Calculated properties

Calculations on TlSe-type In0.5Ga0.5Se (biaxially strained by +0.75% in the (110) plane) with DFT-r2SCAN yield an elastic strain energy of 0.539 meV/atom and a mean in-plane normal stress in the tension-positive convention of 0.489 GPa.

Calculations on Co1 Ge1 Ir1 Si1 (No. 4) (biaxially strained by -3% in the (001) plane) with DFT-PBE yield an elastic strain energy of 16.39 meV/atom and a mean in-plane normal stress in the tension-positive convention of -6.573 GPa.

With MACE-MPA-0 (machine-learned potential), we obtain for Co2 Ni1 P2 Rh1 (No. 189) (ε_[0001] = -1%, uniaxial) an elastic strain energy of 0.427 meV/atom and a uniaxial stress σ (positive in tension) of -1.140 GPa.

With PET-MAD-S 1.6 (machine-learned potential), we obtain for ordered W0.75Mo0.25Ge0.25Si1.75 (No. 25) (+1.5% shear deformation between [001] and [010]) an elastic strain energy of 1.618 meV/atom and a shear stress τ of 2.594 GPa.